DFT results

compound & case & functional & remark & result \\
\hline
amorphous In-Ga-Zn-O (In:Ga:Zn = 5:1:3) & O atom (bonded to 2 In and 1 Ga at 1.86 to 2.24 Å), defect-free quenched configuration #2 & HSE06 on r²SCAN geometries & such values missed their lab check; a learned potential made the glass & quadrupole coupling C_Q of ¹⁷O 4.59 MHz \\
glassy InGaZnO4 & O atom (bonded to 1 In, 1 Ga and 1 Zn; 3.90 Å from the defect) at an O vacancy holding one H (charge +1; as H on metal; the missing O was bonded to 3 In; nearest metals In at 2.0 Å, In at 2.1 Å, In at 2.3 Å, Zn at 3.1 Å and In at 3.1 Å) & r²SCAN & such values missed their lab check; a learned potential made the glass & quadrupole coupling C_Q of ¹⁷O 4.30 MHz; field-gradient asymmetry η 0.51 \\
amorphous In-Ga-Zn-O (In:Ga:Zn = 2:2:1) & O atom (bonded to 2 Ga and 1 Zn; 3.50 Å from the defect) at interstitial H (charge -1; as a hydroxyl; nearest metals Zn at 2.5 Å, In at 2.7 Å, In at 2.8 Å, Ga at 2.9 Å and Zn at 2.9 Å) & r²SCAN & such values missed their lab check; a learned potential made the glass; it may ionize in a larger cell; metals trap two of the electrons, and in HSE06 such forms are almost never as stable as charge +1; includes a lasting rearrangement of the glass & quadrupole coupling C_Q of ¹⁷O 3.99 MHz; field-gradient asymmetry η 0.43 \\
amorphous In-Ga-Zn-O (In:Ga:Zn = 2:1:3) & O atom (bonded to 1 In, 1 Ga and 2 Zn at 1.86 to 2.20 Å) (the higher in coupling of 2 such), defect-free quenched configuration #2 & LAK on r²SCAN geometries & such values missed their lab check; a learned potential made the glass & quadrupole coupling C_Q of ¹⁷O 2.45 MHz \\
amorphous In-Ga-Zn-O (In:Ga:Zn = 5:1:6) & O atom (bonded to 1 In, 1 Ga and 2 Zn at 1.92 to 2.15 Å), defect-free quenched configuration #2 & r²SCAN & such values missed their lab check; a learned potential made the glass & quadrupole coupling C_Q of ¹⁷O -2.00 MHz; field-gradient asymmetry η 0.56 \\
amorphous In-Ga-Zn-O (In:Ga:Zn = 2:1:2) & O atom (bonded to 1 Ga and 3 Zn; 3.11 Å from the defect) at interstitial H (charge +1; as a hydroxyl; nearest metals Ga at 2.4 Å, In at 2.4 Å, In at 2.7 Å, Zn at 2.8 Å and Zn at 3.0 Å) & r²SCAN & such values missed their lab check; a learned potential made the glass & quadrupole coupling C_Q of ¹⁷O 1.62 MHz; field-gradient asymmetry η 0.65 \\
amorphous In-Ga-Zn oxide (In:Ga:Zn = 4:2:3) & O atom (bonded to 2 In and 1 Ga; 3.14 Å from the defect) at an O vacancy holding one H (charge -1; as H on metal; the missing O was bonded to 1 In, 1 Ga and 2 Zn; nearest metals Zn at 1.6 Å, In at 2.0 Å, In at 2.2 Å, Zn at 2.3 Å and Ga at 3.0 Å) & r²SCAN & such values missed their lab check; a learned potential made the glass; it may ionize in a larger cell; metals trap two of the electrons, and in HSE06 such forms are almost never as stable as charge +1 & quadrupole coupling C_Q of ¹⁷O 5.82 MHz; field-gradient asymmetry η 0.37 \\
amorphous In-Ga-Zn-O (In:Ga:Zn = 4:1:1) & O atom (bonded to 3 In and 1 Zn at 2.11 to 2.19 Å), defect-free quenched configuration #1 & r²SCAN & such values missed their lab check; a learned potential made the glass; the sign means little, as η is near 1 & quadrupole coupling C_Q of ¹⁷O 1.82 MHz; field-gradient asymmetry η 0.98 \\